DFT results

Formula & System & Method & Shortest distance from the molecule's Cl to the surface's Ru [Å] & Shortest distance from the molecule's Hf to the surface's Ru [Å] & Height of the precursor's Hf above the undisturbed layer's top heavy atom [Å] & Net Bader charge of the adsorbed molecule [e] \\
\hline
clean (0001) surface of ruthenium & HfCl4 adsorbed on a full inhibitor layer of 1,2-ethanedithiol (bound by ethanedithiol → C2H5S2* + ½ H2; 3.2 per nm²), less one molecule per cell,, simulation cell cross-section 1.57 nm² & r2SCAN+rVV10 & 2.53 & 2.62 & -1.0 & -0.51 \\